First-principles data

In diffusing along the Ir(111)/TiN(111) CSL interface (Ti termination), matched at 16:13 surface cells, rotated by 13.9°, TiN strained by 0.8% and 0.8% by DFT (PBEsol) (remark: the same calculation in r2SCAN missed its lab check; an idealized interface; metastable, as the host can rebuild around the defect) -> energy difference between the substitutional In–vacancy pair on Ir sites and the most stable state of In there 1.12 eV